Simulation summary

When ZrAl2Si (I4/mmm) is calculated with r²SCAN, the mean Bader basin volume (Zr) is 15.0 Å³, the mean Bader basin volume (Al) is 15.2 Å³ and the mean Bader basin volume (Si) is 21.1 Å³. We ran r2SCAN+rVV10 on C28H28CoN2O12 (P-1, No. 2) and found that its elastic constant (C44) is 30.6 GPa, its elastic constant (C55) is 9.4 GPa, its elastic constant (C66) is 12.9 GPa, its elastic constant (C14) is -3.4 GPa, its elastic constant (C15) is -0.3 GPa and its elastic constant (C16) is -3.7 GPa. When TaAsO4 (Pnna, No. 52) is calculated with r²SCAN, the density is 6.65 g/cm³. When NiMnZrSi2 (I-4m2, No. 119) is calculated with r²SCAN, the states at the Fermi level is 0.55 per eV per atom. We ran r²SCAN on Sn2Ca3N2 (P21/m, No. 11) and found that its colour CIELAB (L*) is 66, its colour CIELAB (a*) is 0.00, its colour CIELAB (b*) is 3 and its colour CIELAB (C*) is 3. We ran r2SCAN+U on NiP3O9 (P-1, No. 2) and found that its mean Bader basin volume (Ni) is 8.7 Å³, its mean Bader basin volume (P) is 2.9 Å³ and its mean Bader basin volume (O) is 15.5 Å³. We ran r²SCAN on CuCo2Nb (P4/mmm, No. 123) and found that its states at the Fermi level is 0.15 per eV per atom. We ran HSE on Na2BiCO7P (P21/m, No. 11) and found that its calculated band gap is 5.04 eV.